r²SCAN predicts that ZnIn$_{2}$SnO$_{6}$ in P$\bar{6}$m2 (external pressure of 10 GPa) has a volume of 12.1 Å³/atom.
GGA-PBE gives hexagonal Ag$_{2}$O (uniaxial strain ∥ [11$\bar{2}$0]: +1%) a mean transverse strain of -0.365 %.